DFT results

Q: What does PBEsol give for YKSeTe (space group R3m)?
A: The volume per atom is 31.1 Å³/atom.

Q: What does SCAN+rVV10 give for Pd4Se (space group P-421c) (biaxially strained by -2% in the (001) plane)?
A: The DOS within ~0.2 eV of E_F is 0.424 states/eV per atom, the total energy per atom referenced to zero strain is 5.224 meV/atom and the mean biaxial stress (tension positive) is -2.846 GPa.

Task: estimate the PET-MAD-S 1.6 (machine-learned potential) result for Bi2Ru3Ti2 (space group R3m).
Answer: volume per atom 17.8 Å³/atom

Q: What does r2SCAN give for B3NP2 (space group Imm2)?
A: The unit-cell edge length a is 3.009 Å, the unit-cell parameter b is 9.035 Å, the c lattice constant is 4.244 Å, the ρ is 3.119 g/cm3, the mean NN distance is 1.724 Å and the shortest P–neighbor distance in the first coordination shell is 1.924 Å.

Task: estimate the TM result for Cs3ClBr2 (space group P-3m1).
Answer: ΔE_f -2.00 eV per atom

Q: What does r²SCAN+D3(BJ)-ATM give for ZnSr5O6 (space group C2/m)?
A: The ΔE_f is -2.69 eV per atom.

Q: What does PET-OMAD-S (machine-learned potential) give for MgPb3Sn2S6 (space group P3m1)?
A: The volume per atom is 23.6 Å³/atom.

Task: estimate the PBEsol result for RuWN2 (space group P3m1).
Answer: Θ_D (elastic) 407.2 K

Q: What does PBEsol give for MgHgSn2As4 (space group I-4)?
A: The volume per atom is 27.8 Å³/atom.

Task: estimate the HSE06 result for SnAu2MgSr (space group I-4m2).
Answer: bulk modulus 63 GPa

Task: estimate the HSE06 result for PtScMg (space group Cmcm) (biaxially strained by -4.5% in the (001) plane).
Answer: frequency of the lowest Γ-point optical mode (negative values denote imaginary frequencies) 54.73 1/cm

Q: What does vdW-DF-C09 give for GaSb (space group R-3m)?
A: The DOS within ~0.2 eV of E_F is 0.038 states/eV per atom and the E − E_ZB is 75.25 meV/atom.

Q: What does r²SCAN+rVV10 give for Rb2PbZnF6 (space group Fm-3m)?
A: The calculated electronic band gap is 4.42 eV.

Q: What does HSE06 give for ottemannite tin sesquisulfide (biaxially strained by -1.5% in the (001) plane)?
A: The calculated smallest direct gap is 1.403 eV.

Q: What does PBEsol give for Cu2InScO4 (space group P2/m)?
A: The Voigt–Reuss–Hill shear modulus is 38.80 GPa, the Hill Young's modulus E_H is 106.5 GPa, the ν (Hill average) is 0.373, the aggregate compressional wave velocity V_P is 5.885 km s⁻¹ and the transverse sound velocity v_t of the polycrystalline aggregate is 2.651 km s⁻¹.

Q: What does HSE06 give for AlGa2InP4 (space group Amm2)?
A: The calculated smallest direct gap is 2.149 eV.

Q: What does PET-OMAD-S (machine-learned potential) give for Sc2PBi (space group P63/mmc) (biaxially strained by +1.5% in the (11-20) plane)?
A: The frequency of the lowest Γ-point optical mode (negative values denote imaginary frequencies) is 49.56 1/cm.

Task: estimate the SevenNet-0 (machine-learned potential) result for NaLaBi2O6 (space group R3) (remark: without LO-TO splitting).
Answer: highest-frequency Γ mode without LO–TO splitting 419 1/cm

Q: What does PBEsol give for SnInMg2Sr (space group I4mm) (+3.6% shear, axes [110] and [001])?
A: The frequency of the lowest Γ-point optical mode (negative values denote imaginary frequencies) is 69.39 1/cm.

Q: What does PET-OMat-S (machine-learned potential) give for CuW2Ta2 (space group I4/mmm)?
A: The volume per atom is 16.2 Å³/atom.

Q: What does r²SCAN+rVV10 give for ordered TlCl0.4Br0.6 (space group C2/m) (remark: doubtful)?
A: The hole effective mass (harmonic mean over directions) is 0.409 m_e.

Task: estimate the HSE06 result for FeAlGe (space group P4/nmm).
Answer: DOS within ~0.4 eV of E_F 0.324 states/eV per atom

Task: estimate the SOGGA result for GaIn3S3Se3 (space group R3) (remark: without LO-TO splitting).
Answer: highest-frequency Γ mode without LO–TO splitting 287 1/cm

Q: What does PBEsol give for tungsten diarsenide (WAs2) (space group C2/m) (biaxially strained by -1% in the (001) plane)?
A: The frequency of the lowest Γ-point optical mode (negative values denote imaginary frequencies) is 121.5 1/cm.

Q: What does PET-MAD-S 1.6 (machine-learned potential) give for BaCF (space group C2/m) (biaxially strained by +2.4% in the (001) plane)?
A: The volume per atom is 22.1 Å³/atom.

Task: estimate the PET-OMAD-S (machine-learned potential) result for CdZnSc4O8 (space group F-43m).
Answer: Voigt–Reuss–Hill shear modulus 60.47 GPa, Hill Young's modulus E_H 160.2 GPa, C11 210.7 GPa, C12 123.0 GPa, C44 74.99 GPa and ν (Hill average) 0.325

Q: What does LDA give for Sn2ZrS3Se3 (space group P3m1)?
A: The CBM effective mass is 0.52 m_e.

Q: What does PET-OMat-S (machine-learned potential) give for SrCaMgS3 (space group C2/c)?
A: The volume per atom is 23.1 Å³/atom.

Task: estimate the HISS+SOC result for Sn2Ni3Au2 (space group R-3m).
Answer: calculated electronic band gap 0.00 eV

Task: estimate the HSE06 result for Sr2LiO6I (space group R-3).
Answer: calculated electronic band gap 4.53 eV

Task: estimate the PBEsol result for LiYSn2 (space group I4/mmm).
Answer: Θ_D (elastic) 232.5 K

Q: What does PBEsol give for SnV4Zr4Ge3 (space group I4mm)?
A: The aggregate compressional wave velocity V_P is 5.615 km s⁻¹, the transverse sound velocity v_t of the polycrystalline aggregate is 2.821 km s⁻¹ and the Θ_D (elastic) is 365.6 K.